Compound  Symmetry  System  Method  Remark  Result
Mg2SiO4  Cmc21  Zr substituting for Mg (4-fold site), 1 in 12  r²SCAN  -  net spin magnetic moment per cell 2 μ_B
ordered In0.25Ga0.75Te0.25Se0.75  P1  Se-site As (site 6 of 6), substitution level 1/12  r²SCAN+D3(BJ)  doubtful: the moment doesn't fit the electron count, so bands are partly filled on this k-mesh  net spin magnetic moment per cell 0.556 μ_B; largest local magnetic moment (spin contribution) 0.054 μ_B
Fe2CdO4  I41/amd  neutral O vacancy, supercell of 28 atoms  BLYP  doubtful  net spin magnetic moment per cell 0.203 μ_B; largest local magnetic moment (spin contribution) 3.836 μ_B
Zn3Cd2MgTe6  Pmm2  neutral Zn vacancy (site 2 of 3), supercell of 24 atoms  AK13  doubtful  net spin magnetic moment per cell 1.927 μ_B
MoLiRbO4  Cc  Li-site Cd, substitution level 1/4  WC  -  net spin magnetic moment per cell 1 μ_B; largest local magnetic moment (spin contribution) 0.422 μ_B
MoLa2O6  I41/acd  O-site P (4-fold site), substitution level 1/24  PBEsol  doubtful  net spin magnetic moment per cell 0.232 μ_B; largest local magnetic moment (spin contribution) 0.032 μ_B
MnS2  -  Mn-site Fe in a sheet, Fe doping level: 14.3%  LDA  -  net spin magnetic moment per cell 16 μ_B; largest local magnetic moment (spin contribution) 2.449 μ_B
PtCs2P2  C2/c  P-site C, substitution level 1/12  AM05  -  net spin magnetic moment per cell 0.999 μ_B; largest local magnetic moment (spin contribution) 0.138 μ_B
TiZn2O4  Fd-3m  neutral Zn vacancy, supercell of 28 atoms  PBEsol  doubtful: the moment doesn't fit the electron count, so bands are partly filled on this k-mesh  net spin magnetic moment per cell 1.833 μ_B; largest local magnetic moment (spin contribution) 0.112 μ_B
VFeO4  Imma  O-site Cl (next to 1 V), substitution level 1/16  r²SCAN  -  net spin magnetic moment per cell 1 μ_B; largest local magnetic moment (spin contribution) 3.983 μ_B
Cu3Nb2O8  P-1  B substituting for Cu (site 1 of 2), 1 in 6  r²SCAN  not the ground state  net spin magnetic moment per cell 4 μ_B; largest local magnetic moment (spin contribution) 0.662 μ_B
SrLi4As2  R-3m  As-site Si, substitution level 1/14  TASK  doubtful  net spin magnetic moment per cell 0.499 μ_B; largest local magnetic moment (spin contribution) 0.094 μ_B
CuBC4N4  P-43m  Hg substituting for Cu, 1 in 4  PBEsol  -  net spin magnetic moment per cell 0.999 μ_B; largest local magnetic moment (spin contribution) 0.445 μ_B
ordered K0.5Li0.5CuCl2  I222  neutral Cl vacancy, supercell of 32 atoms  r²SCAN+D3(BJ)  -  net spin magnetic moment per cell 1 μ_B
ReCl2Br2  Immm  neutral Br interstitial, 30-atom cell  LDA  -  net spin magnetic moment per cell 1 μ_B; largest local magnetic moment (spin contribution) 0.735 μ_B
Föppl-structure LiO  -  O-site Ge, substitution level 1/16  PBEsol  -  net spin magnetic moment per cell 0.009 μ_B; largest local magnetic moment (spin contribution) 0.007 μ_B
Zn3S2Te  P3m1  I substituting for S (site 1 of 2), 25% I  PBEsol+U  doubtful  net spin magnetic moment per cell 0.443 μ_B; largest local magnetic moment (spin contribution) 0.067 μ_B
Ga2CaO4  Fd-3m  Ca-site Na, substitution level 1/4  LDA  -  net spin magnetic moment per cell 1 μ_B; largest local magnetic moment (spin contribution) 0.183 μ_B
WMo3  Fm-3m  Mn substituting for Mo (next to 8 Mo), 1 in 24  r²SCAN  doubtful: the moment doesn't fit the electron count, so bands are partly filled on this k-mesh  net spin magnetic moment per cell 3.222 μ_B; largest local magnetic moment (spin contribution) 3.530 μ_B
VCs2Br6  Fm-3m  vanadium-site Sb, substitution level 1/4  WC  -  net spin magnetic moment per cell 4 μ_B; largest local magnetic moment (spin contribution) 1.387 μ_B
ZnMg2SSe2  Cmc21  Zn-site Cu, substitution level 1/8  WC  -  net spin magnetic moment per cell 0.990 μ_B; largest local magnetic moment (spin contribution) 0.325 μ_B
GdSI  -  S-site Bi in a sheet, substitution level 1/12  HSE06  doubtful: the run may have ended in a false, metastable or unconverged electronic or spin state  net spin magnetic moment per cell 85 μ_B
tetragonal zircon BiVO4  I41/amd  W substituting for V, 1 in 6  PBEsol  -  net spin magnetic moment per cell 1 μ_B; largest local magnetic moment (spin contribution) 0.192 μ_B
VZrTe4  -  neutral Te vacancy (next to 1 V and 2 Zr) in a sheet, supercell of 36 atoms  r²SCAN  doubtful  net spin magnetic moment per cell 10.03 μ_B
SnIn2SrO6  R3  neutral In vacancy (site 2 of 2), supercell of 40 atoms  PBEsol  -  net spin magnetic moment per cell 3 μ_B; largest local magnetic moment (spin contribution) 0.254 μ_B
Ni12Pd2PtFe  Pmm2  neutral Ni vacancy (site 5 of 8), supercell of 32 atoms  optPBE-vdW  doubtful  net spin magnetic moment per cell 22.3 μ_B
Al5As3Se3  Pm  neutral Al vacancy (next to 4 As), supercell of 33 atoms  r²SCAN  doubtful: the moment doesn't fit the electron count, so bands are partly filled on this k-mesh  net spin magnetic moment per cell 2.674 μ_B; largest local magnetic moment (spin contribution) 0.281 μ_B
Li2MgCdBi2  P-4m2  Ag substituting for Mg, 1 in 4  r²SCAN+D3(BJ)  doubtful  net spin magnetic moment per cell 0.407 μ_B; largest local magnetic moment (spin contribution) 0.039 μ_B
GeSe  -  Al substituting for Ge in a sheet, 11.1% Al  r²SCAN  doubtful  net spin magnetic moment per cell 0.500 μ_B; largest local magnetic moment (spin contribution) 0.033 μ_B
Sn2HgSr4  R-3m  Sn-site Al, substitution level 1/8  r²SCAN+rVV10  doubtful  net spin magnetic moment per cell 0.998 μ_B; largest local magnetic moment (spin contribution) 0.304 μ_B
MnHgO3  R-3  neutral antisite Mn on the Hg sublattice, supercell of 30 atoms  r²SCAN+rVV10  -  net spin magnetic moment per cell 5 μ_B; largest local magnetic moment (spin contribution) 4.218 μ_B
ordered W0.75Mo0.25S1.5Te0.5  P-6m2  neutral antisite Mo on the Te sublattice, supercell of 36 atoms  r²SCANh  doubtful  net spin magnetic moment per cell 0.500 μ_B; largest local magnetic moment (spin contribution) 0.394 μ_B